Crystal & Space group & Case & Method & Remark & Result \\
\hline
AlN(0001) surface with 3/4 of the topmost Al atoms terminated by NH2 and the remaining 1/4 by NH3 & - & F atom (bonded to Al of the surface; accepting an H bond from N) of reacted XeF2 (split into Xe (with no bond to the surface), F (with no bond to the surface) and F (on Al)), at a coverage of 1.00/nm² & r²SCAN ΔSCF on r²SCAN+rVV10 geometries & its lab check passed, but had no case like this; the slab has an unscreened polarization field; the slab's own field lowers the top's lines by roughly 0.55 eV against the substrate's; other products may be lower & F 1s core-level binding energy (CLBE, from the surface's pre-adsorption vacuum level, aligned to one measured peak) 688.81 eV \\
Ru-on-Ru(0001) thermal ALD (precursor: Ru(acac)2(CO)2, first co-reactant: O2, second co-reactant: NH3) & - & doses: 10 Pa for 2 s then 100 Pa for 10 s then 100 Pa for 10 s, with 5 s purges, acac: acetylacetonate & a mean-field microkinetic model on r²SCAN+rVV10//rev-vdW-DF2 (worse than guessing on published processes) & this model missed its lab check; the model has no sink for the precursor's carbon, so any that stays limits growth; no growth of Ru, with solid RuO2 favoured; that may be false, as this functional puts deposition too far uphill & net Ru atom uptake per ALD cycle at 100 °C 0.00 atoms/nm² \\
gaseous BMe(NH2)2 & - & name: diamino(methyl)borane & PBE0-D3(BJ)//ωB97X-D3(BJ) & not checked against measurements & adiabatic IP 8.89 eV \\
oxygen vacancy in amorphous In–Ga–Zn–O (In:Ga:Zn = 3:2:1) & - & N = 174 atoms, sample 6 & DD-PBE0 & a learned potential made the glass; not checked against measurements & minimax barrier for long-range diffusion starting at the lowest-energy site, charge state +2 1.51 eV \\
bond scission of adsorbed SiHCl3 that gives SiHCl2* and Cl* on cobalt (0001) & - & - & harmonic transition-state theory on RPBE//rev-vdW-DF2 & it probably has a faster way to split; the saddle is mainly another motion than the bond's breaking; a reactant or product has no intact minimum; further bonds break past the saddle; the reactant is unbound in this method, so this means little & log10 of the forward rate constant in s⁻¹ at 200 °C 2.7; log10 of the forward rate constant in s⁻¹ at 300 °C 4.4; log10 of the forward rate constant in s⁻¹ at 400 °C 5.6 \\
a-Al2O3-coated a-InGaZnO4 & - & Zn atom (bonded to 4 O at 1.91 to 2.21 Å; 3.9 Å from the defect's centre; 1.8 Å into the amorphous InGaZnO4 from the interface) at an O vacancy with added 2 H (charge +4; 1.8 Å into the amorphous InGaZnO4 from the interface) in a stack & HSE06 ΔSCF & atoms' shifts narrowly missed their lab check; one small model of the interface; includes a wider rearrangement of the stack; atoms move off their sites; the passivant doesn't stay bonded at the defect; the defect has rebonded away from its first site & Zn 2p core-level shift relative to the same atom in the defect-free structure 0.92 eV \\
interstitial O in amorphous In-Ga-Zn oxide (In:Ga:Zn = 1:3:6) & - & at a site where it rests at charge 0 as a peroxide ion, with O bonded to Ga at 1.92 Å, Zn at 2.13 Å, Zn at 2.19 Å, and O bonded to Zn at 2.08 Å, Ga at 2.08 Å, Fermi level at the conduction band minimum, against ½O2 & DFT (r2SCAN) & a learned potential made the glass; not checked against measurements, and a related check on crystals missed; a single hole may be bound too weakly; one site in one model; a lower form of another sort isn't counted; the holes would rather be in the valence band & formation energy of the defect in the -1 charge state -0.01 eV \\
cubic Rh & Fm-3m, no. 225 & P randomly substituted for Rh, N_defects/N_sites = 12.0/100 & DFT-PBEsol & many defects may have changed form on relaxing & root-mean-square displacement of atoms from their ideal lattice positions 0.28 Å; largest principal strain against the perfect crystal at equal volume (in any cell, uncertain by up to 2 points) 1.4 % \\
surface reaction CCCH2CH(O)CC_ads → CCCH2CHO_ads + C2_ads over W(110) & - & - & harmonic transition-state theory on optB88-vdW//rev-vdW-DF2 & the same calculation in rev-vdW-DF2 missed its lab check on barriers; the barrier may be too low, as DFT didn't follow the whole path & log10 of the forward rate constant in s⁻¹ at 200 °C 7.2; log10 of the forward rate constant in s⁻¹ at 300 °C 8.4; log10 of the forward rate constant in s⁻¹ at 400 °C 9.2; log10 of the reverse rate coefficient in s⁻¹ per surface site at 300 °C, for unit coverages of the reacting species 5.1 \\
reaction Mo(PhEt)* → Mo(cyclo[C(CHCH3)CHCHCHCHCH])* + H* on Mo(110) & - & PhEt: ethylbenzene & RPBE//rev-vdW-DF2 & this method puts whole depositions too far uphill & reaction energy E_rxn, non-interacting separate adsorbates -0.12 eV \\
initially bare InP(110), after adsorbing 12.2 H per nm² & - & reaction 1/2 H2(g) → H(surface), 1.47 nm² cell & r²SCAN+rVV10 & this method missed its lab check on metals; a rebuilt layer, which a real surface needn't reach & cumulative average reaction energy up to this coverage, starting from zero -0.04 eV; ΔEr averaged over the coverage interval starting at 10.9 nm⁻² and ending at this coverage 0.27 eV \\
clean Si(001)-2×1 & - & band of the scissor of SiH2 bonded to two Ge (one mode per cell) at the reacting site after the step SiH2(g) → SiH2* (at the two atoms of one dimer (bare Ge and bare Ge)), 2.4 nm² cell & DFT-PBEsol & the product may have lower forms & harmonic wavenumber 830 1/cm \\
a-TiO2 with a surface OH coverage of 4.1 per nm² & - & reaction O-H* + Hf(OtBu)4 → O-Hf(OtBu)3* + tBuOH (Hf(OtBu)4 = tetrakis(tert-butoxo)hafnium), surface cell area 1.46 nm², p = 10 Pa & transition-state theory on rev-vdW-DF2//r²SCAN+rVV10 & not checked against measurements; an upper limit; one patch of a glass that a learned potential made; the path is probably at a poor site & kB T² d ln k_des/dT for the gaseous product at 250 °C 0.65 eV; 250 °C desorption rate constant of the gaseous product, as log10(k/s⁻¹) 12.2 \\
reaction Ta((CH3)3CN)(N(CH3)2)3* + H* → Ta((CH3)3CN)(N(CH3)2)2* + HN(CH3)2* on Al-terminated Al3Ta(110) & - & - & rev-vdW-DF2 & this method missed its lab check & Ea relative to separately adsorbed reactants 1.13 eV \\
free pair of neutral zirconium and tin atoms & - & lowest electronic state found, unrestricted calculation & scalar-relativistic MP2 & unlike r2SCAN's & N↑ − N↓ at 2.2 Å separation 0.00; N↑ − N↓ at 2.4 Å separation 2 \\
Al on Ti's site in a stack of monoclinic ZrO2(010) between TiN(001) electrodes with 5.5 more O per nm² & - & 1.0 Å from the electrode's outer plane at interface 1, at a site bonded to 5 N + 1 O, 9.2×10¹³ per cm² & LAK & one site in one model; the defect moves or rebonds away from this site; not checked against measurements & E_f at the electrode Fermi level, relative to fcc Al and hcp Ti 1.50 eV \\